According to HSE06, the (010) surface of SrYAuSe3 (P21/m) (4.1 Å film) has a computed lowest direct bandgap of 2.219 eV.
At the PBEsol level, Cu3NiCo6 (P3m1, trigonal) shows a length of lattice vector a of 2.463 Å and a length of lattice vector c of 20.31 Å.